monoclinic Ba2BiTaO6, point defect Cr_Bi, 1 out of 4 by DFT-HSE06 -> substitution energy E_sub -2.7 eV
Ti4GeN2 (Cmcm), In substituting for Ge, 1 in 6 by PET-MAD-S 1.6 (machine-learned potential) -> substitution energy E_sub 1.8 eV
Ba3ScSn2O9 (P-3m1), point defect Ti_Sn, 1 out of 6 by SevenNet-0 (machine-learned potential) -> substitution energy E_sub -4.5 eV
CaLa2Cu3 (P4/mmm), Hf substituting for La, 1 in 8 by DFT-PBEsol -> substitution energy E_sub 0.0 eV
Sc5Pd4Si6 (C2/m), point defect W_Sc (12-fold site), 1 out of 10 by DFT-r2SCAN -> substitution energy E_sub 3.1 eV
SrCaGaSi (Amm2), point defect La_Ca, 1 out of 7 by DFT-r2SCAN -> substitution energy E_sub -0.3 eV
Pt3Se4 (R-3m), point defect I_Se (site 2 of 2), 1 out of 16 by vdW-DF3-opt1 -> substitution energy E_sub 0.1 eV
Y3Co2Sn3 (P-1), point defect Pb_Sn (3-fold site), 1 out of 12 by DFT (LDA) (remark: doubtful: it includes the strain energy of another functional's geometry) -> substitution energy E_sub 0.6 eV
Ti2Ga (I4/mmm), point defect Si_Ga, 1 out of 9 by BEEF-vdW (remark: doubtful: it includes the strain energy of another functional's geometry) -> substitution energy E_sub -0.4 eV
chalcopyrite AgAlSe2, point defect Ti_Al, 1 out of 10 by PET-OMat-S+D3(BJ) (machine-learned potential) -> substitution energy E_sub 0.3 eV
ordered SnS1.5Se0.5, point defect I_Se in a sheet, 1 out of 6 by r²SCAN+D3(BJ)-ATM (remark: doubtful) -> substitution energy E_sub 0.2 eV
AuAgF6 (P312), point defect Cu_Ag, 1 out of 6 by AM05 (remark: doubtful: it includes the strain energy of another functional's geometry) -> substitution energy E_sub -0.6 eV
CdCN2 (R-3m), point defect Zn_Cd, 1 out of 8 by DFT-PBEsol -> substitution energy E_sub -0.2 eV
DyNi4Cd (F-43m), point defect In_Cd, 1 out of 4 by DFT-HSE06 (remark: not the ground state; doubtful: it includes the strain energy of another functional's geometry) -> substitution energy E_sub -1.4 eV
SrAl2P2 (P63/mmc), point defect Pb_Al, 1 out of 12 by DFT-r2SCAN -> substitution energy E_sub 1.6 eV
Ca5Ag2Al (Fmmm), point defect Ge_Al, 1 out of 4 by DFT-HSE06 -> substitution energy E_sub -0.9 eV